Calculated properties

Calculations on PbNbO3 (space group Pm-3m) with DFT-PBE yield a density of 8.483 g/cm³, a mean distance to the nearest neighbour of 2.211 Å, a lattice constant a of 4.084 Å and a mean distance from the Pb site to its 12 nearest neighbours of 2.888 Å.
With PET-OMat-S (machine-learned potential), we obtain for cubic Ni3Fe (space group No. 225) an energy relative to the R-3m structure of 48.61 meV/atom.
With DFT-PBEsol, we obtain for rhombohedral ordered Ta0.5Nb0.5Co2 (space group No. 166) (under uniaxial strain of -3% in the [1-100] direction) (remark: doubtful) a magnetic moment of 0.05 μB/atom.
Calculations on trigonal Pt3Se4Te2 (space group No. 164) (+1.5% biaxial strain parallel to (0001)) with DFT-PBEsol (remark: doubtful: the k-mesh, or the interpolation on it, may be too coarse) yield a density of states within about 0.2 eV of the Fermi level of 0.297 states/eV per atom.
With DFT-PBEsol, we obtain for tetragonal BST50 (BaSrTi2O6) (space group No. 123) (P4/mmm site ordering, fraction of unlike pairs = 33%) (remark: doubtful: the cells may differ in a second way, such as a distortion that only some of them made, so their differences needn't come from the stated change) a volume of 12.2 Å³/atom.
With PET-MAD-S 1.6 (machine-learned potential), we obtain for orthorhombic Ta2Ag (space group No. 65) a formation energy of 0.30 eV/atom.
With PW91, we obtain for tetragonal Zn4GeSiO8 (space group No. 82) (uniaxially strained by +2% along [110], zero transverse strain) a calculated band gap of 2.14 eV.
With SevenNet-0 (machine-learned potential), we obtain for tetragonal MnFePdNi (space group No. 99) (shear strain of +2.25% between the [100] and [001] directions) an energy relative to the unstrained cell of 1.085 meV/atom and a shear stress of 1.204 GPa.
Calculations on trigonal MgCdZn2Se4 (space group No. 156) with MACE-MPA-0 (machine-learned potential) yield a lowest optical phonon at the zone centre (negative if imaginary) of 19.27 cm⁻¹.
With DFT (LDA), we obtain for Cu3Au-type Pt3Sn a density of states within about 0.2 eV of the Fermi level of 0.299 states/eV per atom and a mean Fermi velocity of 2.986 10⁵ m/s.
With PET-MAD-S 1.6 (machine-learned potential), we obtain for Sn2GeSi (space group Pmm2) a volume of 28.0 Å³/atom.
With PET-OMAD-S (machine-learned potential), we obtain for tetragonal PbGeSi14 (space group No. 111) an elastic constant C44 of 52.61 GPa.